Computed values

reaction CH3CHO* + O* → CH3CO* + OH* on the Mo(110) surface | harmonic transition-state theory on r2SCAN+rVV10//rev-vdW-DF2 (remark: the same calculation in rev-vdW-DF2 missed its lab check on barriers; a lower path, on which other bonds change too, may exist) | log10 of the forward rate constant in s⁻¹ at 200 °C, per site at unit coverages: -2.7 | log10 of the forward rate constant in s⁻¹ at 300 °C, per site at unit coverages: 0.0 | log10 of the forward rate constant in s⁻¹ at 400 °C, per site at unit coverages: 2.0 | log10 of the reverse rate constant in s⁻¹ at 300 °C, per site at unit coverages: 4.6
reaction Ir(EtCp)(chd)* → Ir(chd)* + (EtCp)* on Ir(111) precovered with 1.2 (EtCp) per nm², 1.61 nm² cell, chd: 1,3-cyclohexadiene | harmonic transition-state theory on optB88-vdW//rev-vdW-DF2 (remark: the same calculation in rev-vdW-DF2 missed its lab check on clean surfaces' barriers; DFT didn't follow the whole path; the saddle is mainly another motion than the bond's breaking; may be too fast, as any rise to the separated fragments isn't counted) | log10(kf/s⁻¹) at 200 °C: 4.1 | log10(kf/s⁻¹) at 300 °C: 5.4 | log10(kf/s⁻¹) at 400 °C: 6.3
surface reaction CH2C(CH2)NC(a) → CH2CCH2(a) + CN(a) over Ni-terminated Ni2Si(100) (δ phase, axes b < a < c) | harmonic transition-state theory on rev-vdW-DF2 (remark: this method missed its lab check on barriers) | log10(kf/s⁻¹) at 200 °C: -0.2 | log10(kf/s⁻¹) at 300 °C: 2.3 | log10(kf/s⁻¹) at 400 °C: 4.0 | log10 of the reverse rate constant in s⁻¹ at 300 °C, per site at unit coverages: 1.8
reaction Ti(CH3)Cp2* → Ti(CH3)(Cp)* + (Cp)* on Al-terminated Al3Ti(110) | harmonic transition-state theory on RPBE//rev-vdW-DF2 (remark: DFT didn't follow the whole path) | log10(kf/s⁻¹) at 200 °C: 2.1 | log10(kf/s⁻¹) at 300 °C: 4.2 | log10(kf/s⁻¹) at 400 °C: 5.6 | log10 of the reverse rate constant in s⁻¹ at 300 °C, per site at unit coverages: 0.9
dissociation of adsorbed HCOOH into adsorbed COOH and H on Ru(0001) at an EtCp precoverage of 1.3 nm⁻², 1.59 nm² cell | harmonic transition-state theory on r2SCAN+rVV10//rev-vdW-DF2 (remark: the same calculation in rev-vdW-DF2 missed its lab check on clean surfaces' barriers) | log10(kf/s⁻¹) at 200 °C: 13.0 | log10(kf/s⁻¹) at 300 °C: 13.1 | log10(kf/s⁻¹) at 400 °C: 13.1 | log10 of the reverse rate constant in s⁻¹ at 300 °C, per site at unit coverages: 3.2
reaction Ta(N(CH3)2)3(NH)* + H* → Ta(N(CH3)2)2(NH)* + HN(CH3)2* on N-terminated ε-TaN(10-11) | harmonic transition-state theory on rev-vdW-DF2 (remark: this method missed its lab check on barriers; the saddle is only one stage's, and another may be higher; a much lower path may exist; DFT didn't follow the whole path) | log10 of the forward rate constant in s⁻¹ at 200 °C, per site at unit coverages: -8.0 | log10 of the forward rate constant in s⁻¹ at 300 °C, per site at unit coverages: -4.3 | log10 of the forward rate constant in s⁻¹ at 400 °C, per site at unit coverages: -1.7 | log10 of the reverse rate constant in s⁻¹ at 300 °C, per site at unit coverages: -5.2
surface dissociation step IrF4* + * → IrF3* + F* on Al/Ir-terminated IrAl(110) | harmonic transition-state theory on rev-vdW-DF2 (remark: this method missed its lab check on barriers; the saddle has no imaginary mode on a rigid slab; further bonds break past the saddle) | log10(kf/s⁻¹) at 200 °C: 6.6 | log10(kf/s⁻¹) at 300 °C: 7.9 | log10(kf/s⁻¹) at 400 °C: 8.9 | log10 of the reverse rate constant in s⁻¹ at 300 °C, per site at unit coverages: 4.6
surface dissociation step CHNH2* + * → CNH2* + H* on Al/Sc-terminated Al3Sc(111) | harmonic transition-state theory on rev-vdW-DF2 (remark: this method missed its lab check on barriers) | log10(kf/s⁻¹) at 200 °C: 1.4 | log10(kf/s⁻¹) at 300 °C: 3.6 | log10(kf/s⁻¹) at 400 °C: 5.1 | log10 of the reverse rate constant in s⁻¹ at 300 °C, per site at unit coverages: 6.7
NH3* → NH2* + H* on acac-precovered Rh(111) (1.3 acac/nm²), 1.57 nm² cell, acac: acetylacetonate | harmonic transition-state theory on r2SCAN+rVV10//rev-vdW-DF2 (remark: the same calculation in rev-vdW-DF2 missed its lab check on clean surfaces' barriers; the slab's lower magnetic state isn't used) | log10(kf/s⁻¹) at 200 °C: -0.2 | log10(kf/s⁻¹) at 300 °C: 2.1 | log10(kf/s⁻¹) at 400 °C: 3.8 | log10 of the reverse rate constant in s⁻¹ at 300 °C, per site at unit coverages: 3.1
the reaction Cu(P(CH3)3)(Cp)* → Cu(Cp)* + P(CH3)3* on Al-terminated θ-CuAl2(001) | harmonic transition-state theory on r2SCAN+rVV10//rev-vdW-DF2 (remark: the same calculation in rev-vdW-DF2 missed its lab check on barriers) | log10(kf/s⁻¹) at 200 °C: 8.4 | log10(kf/s⁻¹) at 300 °C: 9.1 | log10(kf/s⁻¹) at 400 °C: 9.7 | log10 of the reverse rate constant in s⁻¹ at 300 °C, per site at unit coverages: 3.5 | common logarithm of the reaction probability per molecule striking the surface from the gas at 300 °C: 0.0
TiNI2* dissociation into TiI2* and N* on the N/Ti-terminated TiN(100) surface | harmonic transition-state theory on optB88-vdW//rev-vdW-DF2 (remark: the same calculation in rev-vdW-DF2 missed its lab check on barriers; a much lower path may exist) | log10(kf/s⁻¹) at 200 °C: -24.7 | log10(kf/s⁻¹) at 300 °C: -18.2 | log10(kf/s⁻¹) at 400 °C: -13.6 | log10 of the reverse rate constant in s⁻¹ at 300 °C, per site at unit coverages: 7.0
reaction Ti(N(CH3)2)2(C2H5)Cl* → Ti(N(CH3)2)2(C2H4)Cl* + H* on Al-terminated γ-TiAl(110) | harmonic transition-state theory on RPBE//rev-vdW-DF2 (remark: further bonds break past the saddle) | log10(kf/s⁻¹) at 200 °C: 7.4 | log10(kf/s⁻¹) at 300 °C: 8.3 | log10(kf/s⁻¹) at 400 °C: 8.9 | log10 of the reverse rate constant in s⁻¹ at 300 °C, per site at unit coverages: 9.0
the reaction TiBr4* → TiBr3* + Br* on Si-terminated C49-TiSi2(021) (axes a < c < b) | harmonic transition-state theory on rev-vdW-DF2 (remark: this method missed its lab check on barriers; DFT didn't follow the whole path) | log10(kf/s⁻¹) at 200 °C: 11.7 | log10(kf/s⁻¹) at 300 °C: 11.8 | log10(kf/s⁻¹) at 400 °C: 11.9 | common logarithm of the reaction probability per molecule striking the surface from the gas at 300 °C: -0.6
surface dissociation step AlH(CH3)Cl* + * → AlH(CH3)* + Cl* on Al/Co-terminated CoAl(110) | harmonic transition-state theory on optB88-vdW//rev-vdW-DF2 (remark: the same calculation in rev-vdW-DF2 missed its lab check on barriers) | log10(kf/s⁻¹) at 200 °C: 11.6 | log10(kf/s⁻¹) at 300 °C: 11.8 | log10(kf/s⁻¹) at 400 °C: 11.9 | log10 of the reverse rate constant in s⁻¹ at 300 °C, per site at unit coverages: 9.6 | common logarithm of the reaction probability per molecule striking the surface from the gas at 300 °C: 0.0
the reaction Ru(chd)(CO)2* → Ru(CO)2* + chd* on Ru/Si-terminated CsCl-type RuSi(110), chd: 1,3-cyclohexadiene | harmonic transition-state theory on r2SCAN+rVV10//rev-vdW-DF2 (remark: the same calculation in rev-vdW-DF2 missed its lab check on barriers) | log10(kf/s⁻¹) at 200 °C: -2.3 | log10(kf/s⁻¹) at 300 °C: 0.4 | log10(kf/s⁻¹) at 400 °C: 2.2 | log10 of the reverse rate constant in s⁻¹ at 300 °C, per site at unit coverages: 1.0
decomposition of adsorbed C2H6 to 2 CH3* on tetragonal MoSi2(112) terminated by Si | harmonic transition-state theory on rev-vdW-DF2 (remark: this method missed its lab check on barriers) | log10(kf/s⁻¹) at 200 °C: -9.3 | log10(kf/s⁻¹) at 300 °C: -5.4 | log10(kf/s⁻¹) at 400 °C: -2.7 | log10 of the reverse rate constant in s⁻¹ at 300 °C, per site at unit coverages: -15.5 | common logarithm of the reaction probability per molecule striking the surface from the gas at 300 °C: -17.5
surface reaction H2* + Cl* → HCl* + H* on the Cu(111) surface | harmonic transition-state theory on rev-vdW-DF2 (remark: this method missed its lab check on barriers) | log10 of the forward rate constant in s⁻¹ at 200 °C, per site at unit coverages: -0.1 | log10 of the forward rate constant in s⁻¹ at 300 °C, per site at unit coverages: 1.6 | log10 of the forward rate constant in s⁻¹ at 400 °C, per site at unit coverages: 2.8 | log10 of the reverse rate constant in s⁻¹ at 300 °C, per site at unit coverages: 10.0
elementary step CH3NH* + * → CH3* + NH* on W(110) | harmonic transition-state theory on r2SCAN+rVV10//rev-vdW-DF2 (remark: the same calculation in rev-vdW-DF2 missed its lab check on barriers) | log10(kf/s⁻¹) at 200 °C: 1.0 | log10(kf/s⁻¹) at 300 °C: 3.2 | log10(kf/s⁻¹) at 400 °C: 4.7 | log10 of the reverse rate constant in s⁻¹ at 300 °C, per site at unit coverages: -12.6
H atom transfer from adsorbed (CH3)3CNH to the Si-terminated TaSi2(10-12) surface, leaving (CH3)3CN* | harmonic transition-state theory on rev-vdW-DF2 (remark: this method missed its lab check on barriers) | log10(kf/s⁻¹) at 200 °C: 3.0 | log10(kf/s⁻¹) at 300 °C: 4.8 | log10(kf/s⁻¹) at 400 °C: 6.1 | log10 of the reverse rate constant in s⁻¹ at 300 °C, per site at unit coverages: 4.3
reaction Mo((CH3)3CN)2(N(CH3)2)* → Mo((CH3)3CN)(N(CH3)2)* + (CH3)3CN* on Si-terminated Mo3Si(110) | harmonic transition-state theory on rev-vdW-DF2 (remark: this method missed its lab check on barriers) | log10(kf/s⁻¹) at 200 °C: 3.6 | log10(kf/s⁻¹) at 300 °C: 5.1 | log10(kf/s⁻¹) at 400 °C: 6.2 | log10 of the reverse rate constant in s⁻¹ at 300 °C, per site at unit coverages: -0.9
elementary step MoF2* → MoF* + F* on β-Mo2N(001) (Mo/N termination) | harmonic transition-state theory on RPBE//rev-vdW-DF2 | log10(kf/s⁻¹) at 200 °C: 8.4 | log10(kf/s⁻¹) at 300 °C: 9.4 | log10(kf/s⁻¹) at 400 °C: 10.0 | log10 of the reverse rate constant in s⁻¹ at 300 °C, per site at unit coverages: 8.2
the reaction SiHF2* → SiF2* + H* on Co/Si-terminated CoSi2(110) | harmonic transition-state theory on optB88-vdW//rev-vdW-DF2 (remark: the same calculation in rev-vdW-DF2 missed its lab check on barriers) | log10(kf/s⁻¹) at 200 °C: 12.3 | log10(kf/s⁻¹) at 300 °C: 12.5 | log10(kf/s⁻¹) at 400 °C: 12.7 | log10 of the reverse rate constant in s⁻¹ at 300 °C, per site at unit coverages: 12.6
surface dissociation step CH2NH* + * → CHNH* + H* on Al/Rh-terminated RhAl(110) | harmonic transition-state theory on RPBE//rev-vdW-DF2 | log10(kf/s⁻¹) at 200 °C: 10.5 | log10(kf/s⁻¹) at 300 °C: 10.9 | log10(kf/s⁻¹) at 400 °C: 11.3 | log10 of the reverse rate constant in s⁻¹ at 300 °C, per site at unit coverages: 7.6 | common logarithm of the reaction probability per molecule striking the surface from the gas at 300 °C: -2.6
the reaction NbCl5* + SiH3* → NbCl4* + SiH3Cl* on Si-terminated NbSi2(10-12) | harmonic transition-state theory on rev-vdW-DF2 (remark: this method missed its lab check on barriers; only an estimate, as no saddle converged; further bonds break past the saddle) | log10 of the forward rate constant in s⁻¹ at 200 °C, per site at unit coverages: -2.7 | log10 of the forward rate constant in s⁻¹ at 300 °C, per site at unit coverages: 0.2 | log10 of the forward rate constant in s⁻¹ at 400 °C, per site at unit coverages: 2.2 | log10 of the reverse rate constant in s⁻¹ at 300 °C, per site at unit coverages: -1.1